DFT results

| formula | space group | system | theory | remark | result |
|---|---|---|---|---|---|
| adsorbed COOH on Ru(0001) (cyclopentadienyl precoverage 1.3 nm⁻²) | - | simulation cell of 1.59 nm² in the surface plane | RPBE//rev-vdW-DF2 | the same calculation in rev-vdW-DF2 missed its lab check on clean surfaces | formation energy (against H2O(g), CH4(g) and H2(g)) 1.97 eV |
| InF3(01-12) | - | ligand transfer F* + SiCl2(CH3)2 → Cl* + SiFCl(CH3)2, which hands Cl to a top In atom (originally bonded to 6 F), 1.17 nm² cell | rev-vdW-DF2//r²SCAN+rVV10 | r2SCAN+rVV10 missed its lab check on barriers | activation barrier (from the adsorbed state) 0.17 eV; transition-state energy (relative to the separated reactants) -0.21 eV; reverse barrier (from the adsorbed products) 0.89 eV; overall barrier (largest rise from any state to a later one, desorption included) 0.32 eV |
| atomic argon (one atom) on a pristine freestanding monolayer h-BN nanosheet | - | at the equilibrium physisorption geometry | r²SCAN+rVV10 | - | distance from the sheet's mid-plane 3.30 Å; Bader charge of Ar 0.00 e; shortest distance from the guest Ar to the sheet's B 3.56 Å; shortest distance from the guest Ar to the sheet's N 3.55 Å; largest displacement of an atom of the sheet 0.02 Å; net spin moment 0.00 μB |
| amorphous InGaZnO4 quenched at 3 K/ps | - | O atom (bonded to 2 In and 1 Ga; 2.03 Å from the defect) at interstitial H (charge +1; as a hydroxyl; nearest metals Ga at 2.3 Å, Ga at 2.4 Å, In at 2.6 Å, Ga at 3.0 Å and Ga at 3.0 Å) | HSE06 on r²SCAN geometries | such values missed their lab check; a learned potential made the glass | quadrupole coupling C_Q of ¹⁷O 4.48 MHz |
| dissociation of adsorbed CH2C(C)OH into adsorbed CHC(C)OH and H on Cu(111) | - | - | rev-vdW-DF2 | - | C-H distance in the transition state (breaking bond) 1.84 Å; magnitude of the transition state's imaginary frequency (rigid slab) 1003 cm-1; net Bader charge on the adsorbate in the transition state -0.87 e; zero-point correction to the forward barrier -0.18 eV |
| surface reaction CH3NH_ads → CH3_ads + NH_ads on TaSi2(10-12), Si termination | - | - | harmonic transition-state theory on rev-vdW-DF2 | this method missed its lab check on barriers; the surface itself rearranges | log10 of the forward rate constant in s⁻¹ (200 °C) -7.7; log10 of the forward rate constant in s⁻¹ (300 °C) -3.9; log10 of the forward rate constant in s⁻¹ (400 °C) -1.1; log10 of the backward rate constant in s⁻¹ (300 °C, per site at unit coverages) -11.0 |
| reaction AlH2(dmap)* → AlH(dmap)* + H* on Al/Ni-terminated NiAl(110) | - | dmap: 1-dimethylamino-2-propoxide | optB88-vdW//rev-vdW-DF2 | this method puts whole depositions too far uphill | reaction energy (each species adsorbed separately) -0.21 eV |
| aqueous [SiO(OH)3]⁻ ion | - | tetrahedral, S = 0 | B3LYP-D4/C-PCM with 12 explicit outer waters | - | mean bond length from Si to oxo 1.595 Å; mean bond length from Si to hydroxide 1.655 Å; mean number of hydrogen bonds donated to the outer waters 3; mean number of hydrogen bonds accepted from the outer waters 6 |
| Al-terminated θ-CuAl2(100) under a thin melt-quenched Al2O3 layer | - | layer areal density 52 atoms nm⁻², mean over 2 realizations, cleaved with the outermost plane 1.09 Å above the underlying (Al) plane, surface cell of 115 Å² | r²SCAN + Boltzmann transport | this method missed its lab check on pure metals; a learned potential made the layer; the bare face reconstructs in this cell | diffuseness 1 - p of electron scattering (share of drift momentum lost, 0 if specular) 0.724; added resistivity times thickness per surface of a thick film (averaged over current directions) 10.56 μΩ cm nm; added resistivity times thickness per surface of a thick film (current along [001]) 9.16 μΩ cm nm; added resistivity times thickness per surface of a thick film (current along [010]) 11.96 μΩ cm nm |
| AlCl3/monoclinic ZrO2(-111) adsorption system, bare surface | - | molecularly adsorbed at 0.75 per nm² | RPA+rSE@PBEsol//r²SCAN+rVV10 | not checked against measurements; counts from the monomer, though the vapour can be largely dimers; at best metastable, as a reacted form is lower in r2SCAN+rVV10 | adsorption energy (negative if bound) -3.39 eV |
| silicon (100)-(2×1) with a single hydrogen on each dimer atom | - | etch step F2(g) → F (on a further Si and a further Si) + F (on the site's own Si), with the surface's Si-Si parted (the first reaction of F2 near the Si-Si dimer bond of (*Si)2(*SiH)SiH), lateral cell area of 1.18 nm² | rev-vdW-DF2//r²SCAN+rVV10 | not checked against measurements | reaction energy (from the separated reactants to the product) -5.72 eV |
| bare C54-TiSi2(001) | - | reaction Hf(NMe2)4 → Hf(NMe2)3* + NMe2* (Hf(NMe2)4 = tetrakis(dimethylamido)hafnium) at a full inhibitor layer of bis(dimethylamino)dimethylsilane (bound by SiMe2(NMe2)2 → SiC4H12N* + C2H6N*; 1.3 per nm²), 1.57 nm² cell, gas at 10 Pa | transition-state theory on rev-vdW-DF2//r²SCAN+rVV10 | not checked against measurements; the inhibitors move aside, over an unknown barrier; the slab has a lower form; with estimated vibrations | log10 of the rate constant of the reaction from the adsorbed state in s⁻¹ (250 °C) -22.6 |
| clean AlN(10-10) | - | surface Al atom (bonded to 3 N, and to O of the adsorbate; 0.1 Å above the adsorbate-free surface's top heavy atom) beside reacted H2O (split into OH (on Al) and H (on N)), surface coverage 1.08 nm⁻² | r²SCAN+rVV10 | other products may be lower | shortest bond length Al-N 1.89 Å; longest bond length Al-N 1.91 Å; bond length Al-O (to the adsorbate) 1.72 Å |
| gaseous GaH(NH2)2 | - | name: diamidohydridogallium | CCSD(T)//ωB97X-D3(BJ) | - | vertical ionization energy 9.21 eV |
| α-quartz SiO2 | - | N_{i}, charge -2, spin 1/2, about C1 symmetry, nucleus: Si with 4 O at 1.58 to 1.63 Å, 4.13 Å from the atom with the most spin | r²SCAN on HSE06 geometries | this charge is never the stable one | net spin on the atom (in its Voronoi cell) 0.000 electrons |
| amorphous indium-zinc oxide (1:1 In:Zn) | - | In atom (bonded to 5 O; to 6 O without the defect; 2.53 Å from the defect) at an O vacancy holding one H (charge +1; as H on metal; the missing O was bonded to 4 In; nearest metals In at 2.1 Å, In at 2.1 Å, In at 2.4 Å, In at 2.5 Å and In at 3.6 Å) | r²SCAN | such values missed their lab check, which had only other elements; a learned potential made the glass | quadrupole coupling C_Q of ¹¹⁵In -238 MHz; field-gradient asymmetry η 0.78 |
| Al5W | P6322 | (10-11) top surface, current in that plane and perpendicular to [-12-10], single crystal with fully diffuse surfaces | r²SCAN + a Boltzmann size-effect model | not checked against measurements; its bulk resistivity comes from a calculation that missed its lab check | thin-film resistivity at 295 K (5 nm thick) 35.6 μΩ cm; thin-film resistivity at 295 K (10 nm thick) 25.1 μΩ cm; thin-film resistivity at 295 K (20 nm thick) 19.1 μΩ cm |
| the reaction CH2C(O)CHCHCHCH* → CH2C(O)CHCCHCH* + H* on Rh(111) | - | - | RPBE//rev-vdW-DF2 | - | activation barrier from the adsorbed reactant 0.58 eV |
| amorphous gallium-zinc oxide (1:2 Ga:Zn) | - | O atom (neighbours Ga at 1.85 Å (which has 3 O), Ga at 1.85 Å (4 O), Zn at 2.02 Å (4 O); 5.17 Å from the defect) at an O vacancy holding one H (charge 0; as H on metal; the missing O was bonded to 2 Ga and 2 Zn; nearest metals Ga at 1.8 Å, Zn at 2.6 Å, Zn at 2.8 Å, Zn at 3.3 Å and Ga at 3.4 Å) | HSE06 on r²SCAN geometries | not checked against measurements; a learned potential made the glass; this form is never the stable one in HSE06 | isotropic ¹⁷O hyperfine coupling -32.4 MHz; principal ¹⁷O hyperfine value (smallest in size) -20.8 MHz; principal ¹⁷O hyperfine value (middle in size) -20.9 MHz; principal ¹⁷O hyperfine value (largest in size) -55.4 MHz |
| CH3CH2I on Ni(111) | - | - | detailed balance with unit sticking on optB88-vdW//rev-vdW-DF2 | the same calculation in rev-vdW-DF2 missed its lab check on binding energies | log10 of the desorption rate constant in s⁻¹ (200 °C) 4.8; log10 of the desorption rate constant in s⁻¹ (300 °C) 6.7; log10 of the desorption rate constant in s⁻¹ (400 °C) 8.0 |
| Cu3Al | Pmmn | V_{Al}, with b the longer of the a and b axes | RPBE | the same calculation in r2SCAN missed its lab check on diffusion in compounds; its lowest form is Cu vacancy plus Cu on Al's site | migration barrier counted from the lowest metastable state on its path (along b) 0.91 eV; saddle-point energy relative to the unreconstructed defect (along b) 0.83 eV; migration barrier (along c) 3.72 eV; activation energy of diffusion, formation plus migration (along c, stoichiometric crystal at 300 °C) 4.91 eV; migration barrier counted from the lowest metastable state on its path (along c) 3.62 eV |
| bixbyite In2O3 | - | Cu_{In}, charge -1, spin 1/2, on the In site with 6 O at a mean 2.19 Å, about C2 symmetry, nucleus: O with 1 Cu at 1.99 Å and 3 In at 2.18 to 2.21 Å, 1.99 Å from the atom with the most spin, mean of 2 alike | DD-PBE0 on HSE06 geometries | - | isotropic ¹⁷O hyperfine coupling a -44.8 MHz; axial ¹⁷O hyperfine coupling b (A∥ = a + 2b) -12.1 MHz; quadrupole coupling eQVzz/h of ¹⁷O 1.72 MHz; net spin on the atom (in its Voronoi cell) 0.068 electrons |
| the gas-phase dissociation WOCl4(AsH3) → WOCl4 + AsH3 | - | - | PBE0-D3(BJ)//ωB97X-D3(BJ) | not checked against measurements | bond dissociation energy at 0 K 0.37 eV |
| alpha-Al2O3 | R-3c | N on O's site, charge 0, spin 1/2, about C2 symmetry, nucleus: O with 4 Al at 1.86 to 1.97 Å, 2.87 Å from the atom with the most spin, mean of 2 alike | HSE | - | principal ¹⁷O hyperfine value (smallest in size) -0.99 MHz; principal ¹⁷O hyperfine value (middle in size) -1.01 MHz; principal ¹⁷O hyperfine value (largest in size) -8.19 MHz; core-polarization part of the isotropic ¹⁷O hyperfine coupling 1.68 MHz |
| three-coordinated Si defect (2 × Si, 1 × O neighbors) near the interface of Si(001) with Al2O3 | - | 0.6 Å into the Si from interface 1, the upper (001) face of Si against Al2O3, total charge 0, reaction: Si• + H2 → Si-H + H | r²SCAN + transition-state theory with a kT/h prefactor | one path at one site in one model; the released atom ends up bonded, not free; may include a change elsewhere in the stack; the same calculation in HSE06 missed its lab check | log10 of the zero-point-corrected forward rate per second (at 125 °C) 3.6; log10 of the zero-point-corrected forward rate per second (at 400 °C) 7.6 |
| Ga dangling bond (backed by two As and one O) with Mg in place of the Ga near the interface of Al2O3 on Ga-terminated GaAs(001) | - | interface 1 (cation-terminated upper (001) face of GaAs under Al2O3), 0.7 Å into GaAs | HSE | one site in one model; the defect moves or rebonds away from this site; this method missed its lab check | isotropic As-75 hyperfine coupling of the atom with the most spin (charge state +1) 49.7 MHz |
| gaseous butanol (BuOH) | - | C atom (bonded to 2 H and 2 C; C-C 1.51 to 1.52 Å), free gas-phase molecule | RPBE ΔSCF on r²SCAN+rVV10 geometries | - | core-level C 1s binding energy (from the vacuum level, calibrated to one measured line) 290.45 eV; core-level C 1s binding-energy shift (relative to C bonded to 4 H in gaseous CH4) -0.39 eV |
| clean W(110) | - | tris(dimethylamino)silane adsorbed on a full inhibitor layer of (dimethylamino)trimethylsilane (bound by SiMe3(NMe2) → SiC5H14N* + ½ H2; 2.0 per nm²), lateral cell area: 1.48 nm² | r²SCAN+rVV10 | - | shortest distance from the molecule's N to an inhibitor's H 2.62 Å; height of the precursor's Si above the undisturbed layer's top heavy atom 1.3 Å; net Bader charge of the adsorbed molecule 0.01 e |
| In-Ga-Zn oxide (amorphous, 1:2:1 metal atomic ratio) | - | In atom (with a share of the trapped electrons; neighbours O at 2.16, 2.23, 2.32 and 2.35 Å; nearest metal Ga at 2.79 Å; 4.42 Å from the defect) at interstitial H (charge -1; as a hydroxyl; nearest metals Zn at 2.5 Å, Zn at 2.5 Å, Zn at 2.5 Å, Ga at 3.2 Å and Ga at 3.2 Å) | r²SCAN | such values missed their lab check, which had only other elements; a learned potential made the glass; metals trap two of the electrons, and in HSE06 such forms are almost never as stable as charge +1; includes a lasting rearrangement of the glass | quadrupole coupling C_Q of ¹¹⁵In -263 MHz; field-gradient asymmetry η 0.83 |
| Ti(N(CH3)2)2Cl2* + Al(CH3)3* → Ti(N(CH3)2)2Cl* + Al(CH3)3Cl* on the Al-terminated Al3Ti(110) surface | - | - | harmonic transition-state theory on RPBE//rev-vdW-DF2 | only an estimate, as no saddle converged | log10 of the forward rate constant in s⁻¹ (200 °C, per site at unit coverages) 12.9; log10 of the forward rate constant in s⁻¹ (300 °C, per site at unit coverages) 13.1; log10 of the forward rate constant in s⁻¹ (400 °C, per site at unit coverages) 13.1; log10 of the backward rate constant in s⁻¹ (300 °C, per site at unit coverages) 9.5 |
| dissociative electron attachment to gas-phase TiF2(NH3) producing TiF2⁻ and NH3 | - | - | CCSD(T)//ωB97X-D3(BJ) | not checked against measurements | thermochemical threshold energy at 0 K 0.15 eV |
| the reaction SiCl3* → SiCl2* + Cl* on Si-terminated MnP-type RhSi(011) (axes b < a < c) | - | - | harmonic transition-state theory on r²SCAN+rVV10//rev-vdW-DF2 | the same calculation in rev-vdW-DF2 missed its lab check on barriers; no saddle, as the path falls straight to the products | log10 of the forward rate constant in s⁻¹ (200 °C) 13.0; log10 of the forward rate constant in s⁻¹ (300 °C) 13.1; log10 of the forward rate constant in s⁻¹ (400 °C) 13.0; log10 of the backward rate constant in s⁻¹ (300 °C, per site at unit coverages) 6.7 |